Computed values

| compound | symmetry | case | functional | median free path ℓ of the phonons that carry heat [nm] | median group speed of heat-conducting phonon modes [km/s] | median heat-carrier lifetime [ps] |
|---|---|---|---|---|---|---|
| Y6CrSi2S14 | P1 | at 600 K | r2SCAN meta-GGA | 16 | 3.0 | 4.0 |